First-principles data

Formula; Space group; Functional; Bulk modulus [GPa]
Sc3AsS2; Immm; DFT-r2SCAN; 100
MnSc2Se2S2; No. 74; DFT-r2SCAN; 70
Sc2CoZn; P4/mmm; DFT-r2SCAN; 88
LiAgF4; No. 15; DFT-r2SCAN; 41